Calculations on Al2Ga2PBi2Sb (C2) with PBEsol+D3 (remark: doubtful: it includes the strain energy of another functional's geometry) yield a formation energy referenced to the I-42m phases of Ga<sub>4</sub>PBi<sub>2</sub>Sb and Al<sub>4</sub>PBi<sub>2</sub>Sb of 3.714 meV/atom. With LAK, we obtain for monoclinic Al<sub>3</sub>GaPBi<sub>2</sub>Sb (Cm) (remark: doubtful: it includes the strain energy of another functional's geometry) a formation energy referenced to the I-42m phases of Ga<sub>4</sub>PBi<sub>2</sub>Sb and Al<sub>4</sub>PBi<sub>2</sub>Sb of 1.898 meV/atom.